First-principles data

* Au2SnGeAs2 (P1): rev-vdW-DF2 (remark: doubtful: it includes the strain energy of another functional's geometry) E_mix (ref. AuSnAs and AuGeAs, both C2) 12.86 meV per atom
* LaLuCu2O2Se2 (P4mm): PBEsol+U lowest zone-centre optic mode frequency (negative when imaginary) 52.73 cm^-1
* In3AuAs4 (#121): GGA-PBEsol lowest zone-centre optic mode frequency (negative when imaginary) 42.06 cm^-1
* Cs2Na2Mg4As3P (#107), external pressure of 2 GPa: PET-MAD-S 1.6+D3(BJ) (machine-learned potential) cell volume per atom 25.6 Å³ per atom
* Ni10SnSb (C2/m): PET-OMat-S (machine-learned potential) bulk elastic modulus 179 GPa
* HfPd2Ag (#123): HISS calculated bandgap energy 0.00 eV
* CuZn2Ga (#194): PET-OMat-S (machine-learned potential) shear modulus (VRH average) 22.47 GPa, VRH Young's modulus 61.50 GPa, elastic stiffness constant C11 115.8 GPa, elastic stiffness constant C12 80.79 GPa, elastic stiffness constant C13 39.14 GPa, elastic stiffness constant C33 151.5 GPa
* 4H-SiC, applied [0001]–[1-100] shear of +3%: non-SCC DFTB (tight binding) strain energy Es 4.929 meV per atom, τ_shear 4.982 GPa
* RbAuH3 (I4/mmm): GGA-PBEsol bulk elastic modulus 18 GPa
* PbHgS2 (C2/m): RPA@r²SCAN enthalpy of formation -0.40 eV atom⁻¹
* MoIr2Al (#123): vdW-DF-C09 density of states N(E) averaged over approximately EF ± 0.2 eV 0.318 states/eV per atom, Fermi velocity averaged over the Fermi surface 6.696 10⁵ m/s
* Mg2NCl (#166): r2SCAN meta-GGA cell volume per atom 13.9 Å³ per atom
* Ga2AlNP2 (#119), -1.2% equibiaxial strain in (001): PBEsol on HSE06 bands with spin–orbit coupling 300 K electron mobility averaged over x, y and z 923.0 cm²/(V s), average electron mobility in the strained plane at room temperature 871.6 cm²/(V s), electron mobility μ⊥ (perpendicular to the strained plane, T = 300 K) 1026 cm²/(V s), directionally averaged hole mobility at room temperature 133.3 cm²/(V s), mean in-plane hole mobility at room temperature (plane of strain) 152.8 cm²/(V s), hole drift mobility perpendicular to the plane of strain (T = 300 K) 94.28 cm²/(V s)
* SrSn2S3 (#139): AM05 enthalpy of formation -1.06 eV atom⁻¹
* MgZn2Se3 (#156): HSE06@PBE calculated minimum direct band gap 2.555 eV
* ScGaAl (#187): GGA-PBEsol Debye temperature (elastic) 489.5 K
* Ti2GeSi3 (C2): HSE06 hybrid DFT (remark: doubtful: it includes the strain energy of another functional's geometry) enthalpy of formation -0.52 eV atom⁻¹
* YScO2 (#166): GGA-PBEsol lowest zone-centre optic mode frequency (negative when imaginary) 142.1 cm^-1
* TiPd7 (I4/mmm), -1.2% biaxial strain in the (100) plane: GGA-PBEsol lowest zone-centre optic mode frequency (negative when imaginary) 108.5 cm^-1
* LiIrS2 (#194): GGA-PBEsol enthalpy of formation -0.69 eV atom⁻¹
* Rh2CuAl (P4/mmm): MACE-MPA-0 (machine-learned potential) enthalpy of formation -0.55 eV atom⁻¹
* chalcopyrite MgGeAs2: DFT-LDA ω_max(Γ) of the simulation cell 295.2 cm^-1
* Sc9Hf2Zr (#71), -2.25% axial strain along [010] at fixed cross-section: SevenNet-0 (machine-learned potential) (remark: without LO-TO splitting) top zone-centre optical mode 161 cm^-1
* LuCo2Ge2 (Fmmm): r2SCAN meta-GGA cell volume per atom 15.0 Å³ per atom